Relaxed structures from a DFT study of C on O's site next to Ta on Hf's site in HfO2 (P21/c); on the O site with 3 Hf at 2.04 to 2.14 Å

They can include metastable forms, forms that only their symmetry keeps from distorting, and reference structures, such as a clean host or a free molecule. Many lattices were held, and may come from another functional. Learned potentials proposed many of the starting structures, and made any amorphous part.

A supercell with the defect (1 C, 47 Hf, 95 O and 1 Ta atoms, charge +3), relaxed in r2SCAN:
144
Lattice="-4.2489 10.3633 -5.2169 4.2489 10.3633 5.2169 11.0918 -5.1816 -5.2374" pbc="T T T"
Ta 7.352 5.31 -8.995
O 6.139 6.51 -7.971
O 6.708 3.895 -7.692
O 6.621 9.038 -7.742
O 8.669 6.355 -7.44
O 8.488 11.239 -7.065
O 8.48 0.881 -7.031
O 3.366 6.055 -7.037
Hf 5.063 10.172 -6.754
Hf 5.025 4.95 -6.698
Hf 7.302 2.374 -6.299
Hf 2.201 7.581 -6.331
Hf 7.275 7.642 -6.299
O 9.034 -1.718 -6.056
O 8.995 3.575 -6.111
O 3.881 3.463 -6.003
O -1.196 8.631 -6.025
O 3.918 8.648 -6.036
O 8.983 8.701 -5.992
O 10.841 1.257 -5.363
O 5.744 6.446 -5.359
O 10.917 -3.927 -5.317
O 5.729 1.258 -5.328
O 10.855 6.435 -5.347
O 0.599 6.479 -5.326
O 0.622 11.631 -5.301
O 5.725 11.608 -5.344
O 10.864 11.62 -5.343
O 6.201 3.917 -5.108
O 1.129 9.117 -5.117
O 6.236 9.084 -5.123
O 8.128 6.774 -4.589
O 8.061 1.735 -4.452
O 8.032 12.041 -4.451
O 2.941 6.878 -4.436
O 2.951 12.08 -4.416
Hf 9.714 -2.308 -4.161
Hf 9.774 2.816 -4.158
Hf -0.408 7.936 -4.204
Hf 9.694 13.092 -4.164
Hf 4.643 2.788 -4.117
Hf 4.647 7.966 -4.13
Hf 9.767 7.998 -4.148
Hf -0.357 13.178 -4.057
Hf 4.67 13.173 -4.136
Hf 6.845 0.234 -3.712
Hf 11.995 0.208 -3.714
Hf 1.781 5.39 -3.702
Hf 6.874 5.384 -3.714
Hf 11.978 5.406 -3.712
Hf 1.802 10.586 -3.698
Hf 6.849 10.557 -3.687
Hf 11.982 10.591 -3.706
C -1.986 11.51 -3.657
Hf 6.875 15.758 -3.722
O -1.687 10.017 -3.642
O 8.569 -0.841 -3.441
O 3.45 4.258 -3.362
O 8.58 4.283 -3.421
O 8.554 9.438 -3.392
O 3.47 9.458 -3.407
O 3.487 14.673 -3.406
O 8.645 14.682 -3.427
O 10.414 1.343 -2.754
O 5.284 1.333 -2.708
O 0.21 6.502 -2.74
O 5.29 6.484 -2.731
O 10.421 6.53 -2.738
O 0.309 11.713 -2.66
O 5.296 11.683 -2.722
O 10.409 11.725 -2.722
O 5.317 16.88 -2.728
O 5.794 -1.318 -2.51
O 0.673 3.833 -2.517
O 5.788 3.843 -2.494
O 10.904 3.855 -2.532
O 0.533 9.023 -2.54
O 5.791 9.009 -2.508
O 10.91 9.057 -2.517
O 0.697 14.225 -2.487
O 5.814 14.203 -2.515
O 7.649 6.101 -1.868
O 7.614 0.894 -1.831
O 2.496 6.016 -1.792
O 12.733 6.058 -1.826
O 2.528 11.205 -1.778
O 7.625 11.252 -1.827
O 2.508 16.413 -1.776
O 2.464 0.869 -1.717
Hf 4.218 -0.196 -1.509
Hf 4.214 4.936 -1.501
Hf -0.904 4.991 -1.54
Hf 9.335 4.968 -1.54
Hf 4.23 10.132 -1.511
Hf 9.323 10.14 -1.523
Hf -0.815 10.187 -1.484
Hf -0.891 15.33 -1.52
Hf 4.246 15.328 -1.542
Hf 1.284 2.434 -1.163
Hf 6.447 2.385 -1.087
Hf 11.527 2.366 -1.131
Hf 1.33 7.535 -1.095
Hf 6.442 7.549 -1.094
Hf 11.534 7.565 -1.11
Hf 1.371 12.747 -1.07
Hf 6.422 12.721 -1.086
Hf 1.338 17.911 -1.101
O 13.261 3.434 -0.84
O 8.155 3.484 -0.798
O 3.033 8.621 -0.818
O 8.141 8.666 -0.782
O 3.075 13.818 -0.821
O 3.004 3.388 -0.695
O 4.873 6.431 -0.119
O 9.99 6.438 -0.122
O 4.866 11.619 -0.102
O 0.263 3.896 0.108
O 5.375 3.933 0.113
O 10.492 3.916 0.091
O 0.253 9.113 0.09
O 5.351 9.103 0.119
O 10.476 9.105 0.097
O 0.238 14.285 0.117
O 5.366 14.313 0.098
O 0.189 19.47 0.109
O 2.076 6.87 0.783
O 7.195 6.895 0.797
O 12.318 6.892 0.775
O 2.069 12.1 0.822
O 7.172 12.067 0.818
O 2.027 17.402 0.885
Hf 3.793 7.964 1.071
Hf 8.901 8 1.087
Hf 3.791 13.173 1.067
Hf 6.028 5.407 1.521
Hf 6.001 10.565 1.536
O 2.574 4.209 1.842
O 2.602 9.48 1.79
O 7.714 9.497 1.83
O 2.629 14.724 1.769
O 4.439 6.501 2.49
O 4.42 11.699 2.501
O 4.914 9.014 2.73
Hf 3.313 10.121 3.635
